Calculations on N at an interstitial site (N_i) in monoclinic HfO2 in P21/c, No. 14 (net spin 0 μB at charge +3 and 1 μB at charge +2) with HISS (remark: such values missed their lab check) yield a vertical PL energy, conduction band electron captured by the defect at q = +3 of 3.75 eV.